GGA-PBEsol run on Cu3Ni2Pt(010) (#8), slab thickness = 5.2 Å finished: surface energy σ = 2.23 J/m²
r2SCAN meta-GGA run on Ca8Sb5P (#82), neutral Sb interstitial (Sb_i), cell size N_atoms = 28 finished: mean density of states in a window of roughly ±0.4 eV centred on EF = 0.392 states/eV per atom
r2SCAN meta-GGA run on VHf2C3 (#164) finished: mean density of states in a window of roughly ±0.2 eV centred on EF = 0.362 states/eV per atom
r2SCAN meta-GGA run on CdMgCs2P2 (#115), substitutional In impurity at the Cd site (In_Cd), 1 out of 8 finished: substitution energy E_sub = 0.71 eV
GGA-PBEsol run on AuGaTe3 (P-1) finished: bulk modulus K = 21 GPa
r2SCAN meta-GGA run on Sn2MnY6(10-10) (#189), slab thickness = 7.0 Å finished: workfunction = 3.07 eV
PBEsol+D3(BJ) run on Zn2Cd3Se3S2 (#8) finished: CBM effective mass = 0.09 m₀
r2SCAN+D3(BJ) run on NbW3S6Te2 (P3m1) finished: a-axis length = 3.295 angstrom, c-axis length = 25.39 angstrom